With LDA, we obtain for Cd₂Zn₂SeTe₃ (Pmm2) an average electron effective mass of 0.04 m₀.
With PBE, we obtain for yttrium orthoniobate (YNbO₄) (P2/c) a formation enthalpy of -3.20 eV/atom.
Calculations on a tetragonal molybdenum monoboride(110) slab (6.6 Å thick) with LDA yield a DOS near E_F (about ±0.4 eV) of 0.488 states/eV per atom.
With HSE06@PBE, we obtain for a Ge₂STe(010) slab (Cm) (8.1 Å thick) a computed bandgap of 1.46 eV.
With PBEsol, we obtain for a CaGeN₂(110) slab (I4̄2d) (7.7 Å thick) a conduction band minimum below the vacuum level of 2.58 eV.
Calculations on Sn₂Ge₂Se₃Te (Pm) with rev-vdW-DF2 yield a directionally averaged hole effective mass (harmonic mean) of 0.190 m₀.
With PBE, we obtain for Sn₆SiGe₃ (Pm) (remark: doubtful: it includes the strain energy of another functional's geometry) a Sn₃Ge₂–Sn₃Si₂ mixing energy (Cm endmembers as reference) of 1.850 meV/atom.
With PBEsol, we obtain for the (11-20) surface of ZnHfO3 (R3c) (10.6 Å film) a nearest-neighbor distance averaged over all atoms of 1.961 Å, a vertical distance between the film's topmost and bottommost nuclei of 9.964 Å and a closest atom–atom distance of 1.824 Å.
Calculations on the (111) face of nickel (Ni) (4.0 Å thick) with PBEsol yield a WF of 5.21 eV. Experiment gives it a work function of 5.22 eV (fcc, single crystal, (111) face, thermionic emission).
With PBE+D3(BJ), we obtain for the (110) face of dilithium metasilicate (Li₂SiO₃) (Cmc2₁) (9.2 Å thick) an ionization energy of 6.78 eV.
With PET-MAD-S 1.6+D3(BJ) (machine-learned potential), we obtain for Sc₂AlIn₃N₆ (Cm) a B_0 of 150 GPa.
With RPBE, we obtain for a Li₂F(112̄0) slab (P3̄m1) (4.3 Å thick) a WF of 2.57 eV.